Calculations on tetragonal TiNi$_6$Zn [#123] (compare: mixture) with PBEsol yield a PBEsol equilibrium volume of 11.07 A^3/atom, a PBEsol formation energy of -0.326 eV per atom and a highest PBEsol on-site magnetic moment of 0.21 μ_B. Calculations on tetragonal ordered Mg$_{0.25}$Zn$_{0.75}$Te [#121] (compare: mixture) with PBEsol yield a PBEsol equilibrium volume of 29.21 A^3/atom and a PBEsol formation energy of -0.496 eV per atom. With PBEsol, we obtain for orthorhombic Gd$_2$GaSbO$_7$ [#74] (compare: mixture) a PBEsol equilibrium volume of 12.25 A^3/atom, a PBEsol formation energy of -2.598 eV per atom and a highest PBEsol on-site magnetic moment of 6.77 μ_B. With PBEsol, we obtain for orthorhombic Sc$_4$Bi$_3$Se [#65] (compare: mixture) a PBEsol equilibrium volume of 24.55 A^3/atom and a PBEsol formation energy of -0.943 eV per atom.